GaBaSi$_5$ (Pnma, #62); DFT (r2SCAN); density: 3.97 g/cm3; formation energy ΔE$_{cp}$ relative to the most competing phases: 34 meV/atom; atomisation energy per atom: 4.23 eV per atom; density of states at the Fermi level: 0.13 per eV per atom
SrCa3Mg4Si4 (P-6m2); DFT (r2SCAN); density: 2.35 g/cm3; atomisation energy per atom: 3.08 eV per atom; density of states at the Fermi level: 0.435 per eV per atom
Al3AsS3 (Cm); r2SCAN+rVV10; density: 2.70 g/cm3; atomisation energy per atom: 4.39 eV per atom
beta-SnSe (Cmcm); rev-vdW-DF2; density: 6.13 g/cm3; formation energy ΔE$_{cp}$ relative to the most competing phases: 10 meV/atom [measured: SnSe (orthorhombic, Pnma): density = 6.179 g/cm³ (300 K)]
Cu$_3$Hf (Pmmn, #59); DFT (r2SCAN); density: 11.05 g/cm3; formation energy ΔE$_{cp}$ relative to the most competing phases: 35 meV/atom; atomisation energy per atom: 4.65 eV per atom; density of states at the Fermi level: 0.49 per eV per atom
TiTe (P4/nmm); r2SCAN+D4; density: 6.37 g/cm3; formation energy ΔE$_{cp}$ relative to the most competing phases: 48 meV/atom; density of states at the Fermi level: 0.48 per eV per atom
GaInS$_2$ (Pmn2$_1$, #31); r2SCAN+rVV10; density: 4.70 g/cm3; formation energy ΔE$_{cp}$ relative to the most competing phases: 47 meV/atom; atomisation energy per atom: 3.65 eV per atom
ZnAgPS$_4$ (I$\bar{4}$, #82); r2SCAN+rVV10; density: 3.63 g/cm3; formation energy ΔE$_{cp}$ relative to the most competing phases: 12 meV/atom; atomisation energy per atom: 3.42 eV per atom [measured: ZnAgPS4 (orthorhombic, Pna21): density = 3.829 g/cm³ (calculated from X-ray cell)]
Cs2Cr3Te4 (C2/c); DFT (r2SCAN); density: 4.69 g/cm3; formation energy ΔE$_{cp}$ relative to the most competing phases: 12 meV/atom; atomisation energy per atom: 3.03 eV per atom
PbMg$_2$ (P4$_2$/mnm, #136); hybrid DFT (HSE06); density: 4.57 g/cm3; formation energy ΔE$_{cp}$ relative to the most competing phases: 214 meV/atom [measured: PbMg2 (antifluorite, Fm-3m): density = 5.1 g/cm³]
BeAs (I$\bar{4}$m2, #119); DFT (r2SCAN); density: 4.27 g/cm3; atomisation energy per atom: 3.33 eV per atom; density of states at the Fermi level: 0.283 per eV per atom
V$_3$Ti$_2$O$_{10}$ (Pmn2$_1$, #31); r2SCAN+U; density: 4.47 g/cm3; formation energy ΔE$_{cp}$ relative to the most competing phases: 19 meV/atom
RuSiP$_3$ (P$\bar{3}$1c, #163); DFT (r2SCAN); density: 4.94 g/cm3; formation energy ΔE$_{cp}$ relative to the most competing phases: 143 meV/atom; atomisation energy per atom: 4.61 eV per atom; density of states at the Fermi level: 0.03 per eV per atom
HfPt$_2$O$_6$ (P4$_2$/mnm, #136); DFT (r2SCAN); density: 10.66 g/cm3; formation energy ΔE$_{cp}$ relative to the most competing phases: 58 meV/atom; atomisation energy per atom: 5.49 eV per atom
Au$_3$Cu$_2$Ca (P6/mmm, #191); DFT (PBEsol); density: 11.66 g/cm3; density of states at the Fermi level: 0.39 per eV per atom
PtMgH$_2$ (R$\bar{3}$m, #166); DFT (r2SCAN); density: 8.48 g/cm3; atomisation energy per atom: 3.42 eV per atom; density of states at the Fermi level: 0.101 per eV per atom
AlScO$_3$ (Cmc2$_1$, #36); DFT (r2SCAN); density: 3.34 g/cm3; atomisation energy per atom: 6.69 eV per atom [measured: AlScO3 (perovskite, Pnma): density = 4.28 g/cm³]
Cd$_3$PI$_2$ (P$\bar{3}$m1, #164); r2SCAN+rVV10; density: 5.15 g/cm3; formation energy ΔE$_{cp}$ relative to the most competing phases: 80 meV/atom; atomisation energy per atom: 2.08 eV per atom
SnRu$_6$Ti$_4$LiSb$_3$ (R3m, #160); r2SCAN+rVV10; density: 8.99 g/cm3; formation energy ΔE$_{cp}$ relative to the most competing phases: 54 meV/atom; atomisation energy per atom: 5.47 eV per atom
CoFe$_4$VSi$_2$ (R3m, #160); DFT (r2SCAN); density: 7.36 g/cm3; formation energy ΔE$_{cp}$ relative to the most competing phases: 21 meV/atom; atomisation energy per atom: 5.00 eV per atom; density of states at the Fermi level: 0.68 per eV per atom
BeHfBC (P$\bar{3}$m1, #164); DFT (r2SCAN); density: 9.23 g/cm3; formation energy ΔE$_{cp}$ relative to the most competing phases: 79 meV/atom; atomisation energy per atom: 6.69 eV per atom; density of states at the Fermi level: 0.22 per eV per atom
Sc$_3$Tl$_3$Te$_2$Se$_4$ (C2/m, #12); DFT (r2SCAN); density: 6.49 g/cm3; formation energy ΔE$_{cp}$ relative to the most competing phases: 13 meV/atom; atomisation energy per atom: 4.07 eV per atom
V$_2$FeS$_4$ (C2/m, #12); DFT (r2SCAN); density: 4.08 g/cm3; formation energy ΔE$_{cp}$ relative to the most competing phases: 27 meV/atom; atomisation energy per atom: 4.70 eV per atom; density of states at the Fermi level: 0.11 per eV per atom
ZrBiYPbO$_6$ (Pc, #7); r2SCAN+rVV10; density: 7.69 g/cm3; formation energy ΔE$_{cp}$ relative to the most competing phases: 52 meV/atom; atomisation energy per atom: 5.96 eV per atom
Ge2N3H (P63/m); DFT (r2SCAN); density: 3.57 g/cm3; formation energy ΔE$_{cp}$ relative to the most competing phases: 49 meV/atom; atomisation energy per atom: 4.24 eV per atom
normal spinel TiMg$_2$O$_4$; r2SCAN+U; density: 3.62 g/cm3; formation energy ΔE$_{cp}$ relative to the most competing phases: 5 meV/atom [measured: density = 3520 kg/m³ (cubic)]
Ti$_2$ONF$_2$ (P4/mmm, #123); DFT (r2SCAN); density: 4.24 g/cm3; atomisation energy per atom: 6.07 eV per atom; density of states at the Fermi level: 0.259 per eV per atom
V3Co2SiN (Fd-3m); DFT (r2SCAN); density: 6.93 g/cm3; atomisation energy per atom: 5.47 eV per atom; density of states at the Fermi level: 0.595 per eV per atom
IrSi2 (Fm-3m); DFT (r2SCAN); density: 9.02 g/cm3; formation energy ΔE$_{cp}$ relative to the most competing phases: 58 meV/atom; atomisation energy per atom: 6.01 eV per atom; density of states at the Fermi level: 0.31 per eV per atom
Ga$_{30}$Au$_4$PdY$_5$ (P4/m, #83); DFT (r2SCAN); density: 7.51 g/cm3; formation energy ΔE$_{cp}$ relative to the most competing phases: 42 meV/atom; atomisation energy per atom: 3.45 eV per atom; density of states at the Fermi level: 0.25 per eV per atom
orthorhombic RbTiF5 (Imma, #74); DFT (r2SCAN); density: 3.11 g/cm3; formation energy ΔE$_{cp}$ relative to the most competing phases: 29 meV/atom; atomisation energy per atom: 4.97 eV per atom
Ti$_3$O$_5$ (C2/m, #12); r2SCAN+U; density: 4.16 g/cm3; formation energy ΔE$_{cp}$ relative to the most competing phases: 42 meV/atom [measured: Ti3O5 (monoclinic, C2/m): density = 4.24 g/cm³ (X-ray density)]